cubic CsNiF3 (Pm-3m, #221) / TASK (remark: not the ground state) / net spin moment 0.40 μ_B/atom [lab value: CsNiF3 (phase not stated): saturation moment per atom 0.12 μB (4.2 K, not the form ordering near 2.7 K)]
cubic CrGa (Pm-3m, #221), -0.8% uniaxial strain along [111] / AM05 / net spin moment 0.00 μ_B/atom
tetragonal Fe4CoPd2Ni (I4/mmm, #139), -1.2% biaxial strain in the (001) plane / r2SCAN / net spin moment 1.88 μ_B/atom
orthorhombic Fe3Pt (Cmmm, #65), on the lattice of Fe3Ni / PBEsol / net spin moment 1.65 μ_B/atom [lab value: unstrained Fe3Pt (Cu3Au (L1_2) type, ordered, Pm-3m): saturation moment per atom 2.2 μB (extrapolated to 0 K, magnetization)]
monoclinic Co6Ga2Al (C2/m, #12) / r2SCAN / net spin moment 1.06 μ_B/atom
trigonal Ba3Ta2CrO9 (P-3m1, #164), -1% uniaxial strain along [0001] / PBEsol / net spin moment 0.13 μ_B/atom
orthorhombic CaTiH5 (Imma, #74) / HSE06 / net spin moment 0.14 μ_B/atom
NpCl3 (P63/m) / r2SCAN+SOC / net spin moment 0.97 μ_B/atom
rhombohedral PtNi (R-3m, #166) / MS2 / net spin moment 0.58 μ_B/atom [lab value: PtNi (disordered, Fm-3m): saturation moment per atom 0.25 μB (disordered, vibrating sample magnetometer)]
tetragonal Fe2Ru9Cu (P4/mmm, #123) / PBEsol / net spin moment 0.07 μ_B/atom
LiCrTe2 (P-3m1), spins 120° spiral / HSE06 / net spin moment 0.00 μ_B/atom
orthorhombic MnB4 (Immm, #71) / v2-sregTM / net spin moment 0.12 μ_B/atom